formula	system	method	remark	shortest adsorbate–surface F–Si distance [Å]	longest F–Si bond length to the surface [Å]	height along the surface normal, measured from the adsorbate-free slab's topmost heavy atom [Å]
Si(100)-2×1 surface saturated with H–Si–Si–OH dimers, all oriented the same way within a row	F atom (bonded to 2 Si of the surface) of reacted NF3 (split into N (on Si) and 3 × F (on Si)), areal coverage of 0.85 per square nanometer	r2SCAN+rVV10	other products may be lower	1.80	1.82	-1.6